DFT results

We ran DFT-r2SCAN on Mg3 P2 Rh2 (No. 57) and found that its resistivity–mean free path product along the worst axis is 41.2 ×10⁻¹⁶ Ω m².

We ran DFT-r2SCAN on Sc6CP2 (P21/c) and found that its resistivity–mean free path product along the worst axis is 61.5 ×10⁻¹⁶ Ω m² and its spin polarization of the current is 21 %.

We ran DFT-r2SCAN on Fe2 Rh1 Si1 (No. 99) and found that its resistivity–mean free path product along the worst axis is 20.5 ×10⁻¹⁶ Ω m² and its spin polarization of the current is 63 %.

We ran DFT-r2SCAN on UNiGa (P-62m) and found that its resistivity–mean free path product along the worst axis is 59.7 ×10⁻¹⁶ Ω m².

When Mg3 Y3 Zn8 (No. 71) is calculated with DFT-r2SCAN, the resistivity–mean free path product along the worst axis is 21.7 ×10⁻¹⁶ Ω m².

We ran DFT-r2SCAN on Cu2 Ru1 Ta1 (No. 139) and found that its resistivity–mean free path product along the worst axis is 25.3 ×10⁻¹⁶ Ω m².

We ran DFT-r2SCAN on In3 Pd2 (No. 164) and found that its resistivity–mean free path product along the worst axis is 19.9 ×10⁻¹⁶ Ω m².

We ran DFT-r2SCAN on Ge1 La2 Zn5 (No. 63) and found that its resistivity–mean free path product along the worst axis is 40.1 ×10⁻¹⁶ Ω m².

When Sc2Co5AlB2 (P4/mbm) is calculated with DFT-r2SCAN, the resistivity–mean free path product along the worst axis is 74.8 ×10⁻¹⁶ Ω m² and the spin polarization of the current is -15 %.

We ran DFT-r2SCAN on Ba2 O6 Sn1 Ta1 (No. 87) and found that its resistivity–mean free path product along the worst axis is 30.2 ×10⁻¹⁶ Ω m².

We ran DFT-r2SCAN on Zr2Co3 (Cmce) and found that its resistivity–mean free path product along the worst axis is 35.1 ×10⁻¹⁶ Ω m².

When Ag5 La1 Sr4 (No. 123) is calculated with DFT-r2SCAN, the resistivity–mean free path product along the worst axis is 18.1 ×10⁻¹⁶ Ω m².

When Ba2N (P-3m1) is calculated with r2SCAN+rVV10, the resistivity–mean free path product along the worst axis is 111 ×10⁻¹⁶ Ω m².

When Ag1 La5 Mg4 (No. 123) is calculated with DFT-r2SCAN, the resistivity–mean free path product along the worst axis is 24.5 ×10⁻¹⁶ Ω m² and the spin polarization of the current is -4 %.

When Al1 Ca2 Ge4 Zn3 (No. 115) is calculated with DFT-r2SCAN, the resistivity–mean free path product along the worst axis is 266 ×10⁻¹⁶ Ω m².

When Cu2 Sn1 Te3 (No. 44) is calculated with r2SCAN+rVV10, the resistivity–mean free path product along the worst axis is 392 ×10⁻¹⁶ Ω m².

When La2Ge3 (P-1) is calculated with DFT-r2SCAN, the resistivity–mean free path product along the worst axis is 61.4 ×10⁻¹⁶ Ω m².

We ran DFT-r2SCAN on Ta2Ni3Pd4 (C2/m) and found that its resistivity–mean free path product along the worst axis is 23.3 ×10⁻¹⁶ Ω m².

When Ga1 V7 (No. 139) is calculated with DFT-r2SCAN, the resistivity–mean free path product along the worst axis is 23.0 ×10⁻¹⁶ Ω m².

We ran DFT-r2SCAN on Ag1 Sc2 Y1 (No. 71) and found that its resistivity–mean free path product along the worst axis is 19.9 ×10⁻¹⁶ Ω m².

We ran r2SCAN+rVV10 on La4 S3 (No. 166) and found that its resistivity–mean free path product along the worst axis is 200 ×10⁻¹⁶ Ω m².

When Au3 Pd4 V2 (No. 12) is calculated with DFT-r2SCAN, the resistivity–mean free path product along the worst axis is 31.3 ×10⁻¹⁶ Ω m².

We ran DFT-r2SCAN on Au2 Ba1 Ge2 Y1 (No. 164) and found that its resistivity–mean free path product along the worst axis is 23.6 ×10⁻¹⁶ Ω m².

When Mg6Pd2Au (P42/mnm) is calculated with DFT-r2SCAN, the resistivity–mean free path product along the worst axis is 17.1 ×10⁻¹⁶ Ω m².